Calculated properties

r2SCAN meta-GGA predicts that monoclinic Ti3Pd4Zn2 in C2/m has a mean atomic volume of 14.9 Å³ per atom. r2SCAN meta-GGA gives rhombohedral NH4Zr2(PO4)3 in R3c a mean atomic volume of 12.2 Å³ per atom. r2SCAN+U gives Zn2Mn(AsO4)2 in P-1 a mean atomic volume of 12.4 Å³ per atom. r2SCAN meta-GGA gives SrPb(CN2)Cl2 in Cm a mean atomic volume of 21.4 Å³ per atom. r2SCAN meta-GGA gives pentlandite-type Co8FeS8 a mean atomic volume of 13.4 Å³ per atom. r2SCAN meta-GGA gives Pd3Ag in Pmm2 a mean atomic volume of 15.5 Å³ per atom. r2SCAN meta-GGA gives Hf6CoIr5 in P2/m a mean atomic volume of 17.2 Å³ per atom. r2SCAN+rVV10 predicts that rhombohedral CsBiZn2Br8 in R-3 has a mean atomic volume of 32.2 Å³ per atom. r2SCAN meta-GGA gives monoclinic LaSc3Se6 in P21/m a mean atomic volume of 24.3 Å³ per atom. r2SCAN meta-GGA gives orthorhombic ordered ScIn0.5Ga0.5 in Pmma a mean atomic volume of 20.5 Å³ per atom. r2SCAN+rVV10 predicts that trigonal Rb2IrN2 in P-3m1 has a mean atomic volume of 24.2 Å³ per atom. r2SCAN+U predicts that NiAl2O4 in Cm has a mean atomic volume of 9.3 Å³ per atom. r2SCAN meta-GGA gives K3TcO4 in Pmn21 a mean atomic volume of 19.2 Å³ per atom. r2SCAN meta-GGA predicts that tetragonal Sc6MgHf in P4/mmm has a mean atomic volume of 24.2 Å³ per atom. r2SCAN meta-GGA predicts that tetragonal YPd2Zn2 in I4/mmm has a mean atomic volume of 18.0 Å³ per atom. r2SCAN+rVV10 gives C13H7Cl2FO2 in P21 a mean atomic volume of 11.2 Å³ per atom. r2SCAN+rVV10 gives tetragonal CsTl2CuBr5 in I4/mcm a mean atomic volume of 31.6 Å³ per atom. r2SCAN meta-GGA gives SrNiCu2Ga4 in R-3m a mean atomic volume of 17.1 Å³ per atom. r2SCAN meta-GGA predicts that LaTa2O5N in P1 has a mean atomic volume of 13.1 Å³ per atom. r2SCAN meta-GGA gives Mg2AgSn2 in Cmmm a mean atomic volume of 22.3 Å³ per atom. r2SCAN meta-GGA gives orthorhombic SrTbCuS3 in Cmcm a mean atomic volume of 21.9 Å³ per atom. r2SCAN+rVV10 predicts that tetragonal Ca8As5S in I-4 has a mean atomic volume of 24.6 Å³ per atom. r2SCAN meta-GGA predicts that orthorhombic Ca2CoNi2As3 in Immm has a mean atomic volume of 17.2 Å³ per atom. r2SCAN meta-GGA predicts that orthorhombic ErAl in Pbcm has a mean atomic volume of 22.6 Å³ per atom.